Calculated properties

HfO2 in Pca21, Sr on Hf's site next to interstitial H, charge 0, spin 1/2, about C1 symmetry, nucleus: Hf with 7 O at 2.01 to 2.26 Å, 2.08 Å from the atom with the most spin by HSE06 (remark: this charge is never the stable one; the electron may be partly the host's own; the isotropic part lacks core polarization) -> hafnium-177 hyperfine interaction tensor eigenvalue closest to zero -24.8 MHz, ¹⁷⁷Hf HFC principal value A_ii (second largest in magnitude) -26.1 MHz, ¹⁷⁷Hf HFC principal value A_ii (greatest in magnitude) -27.8 MHz
ordered Hf0.5Zr0.5O2 in Pc, monoclinic, W at the Hf position complexed with the O vacancy, polar orthorhombic phase, Hf and Zr in alternate (001) planes, charge +1, spin 1/2, on the O site with 2 Hf and 2 Zr at a mean 2.19 Å, about C1 symmetry, nucleus: Hf with 7 O at 2.04 to 2.24 Å, 3.5 Å from the atom with the most spin by HSE06 (remark: hardly checked against measurements for such a metal; the isotropic part lacks core polarization) -> hafnium-177 hyperfine interaction tensor eigenvalue closest to zero 14.9 MHz, ¹⁷⁷Hf HFC principal value A_ii (second largest in magnitude) 15.5 MHz, ¹⁷⁷Hf HFC principal value A_ii (greatest in magnitude) 17.5 MHz